When a 2D slab of ordered Hf0.75Ti0.25Te2 is calculated with DFT-PBEsol, the N(E) within ~0.2 eV of E_F is 0.338 states/eV per atom. When Sc2Sr2O5 (P4/mmm) ((100) biaxial strain, ε_∥ = -2.25%, ε_⊥ = 0) is calculated with v2-sregTM, the computed VBM–CBM gap is 2.0 eV.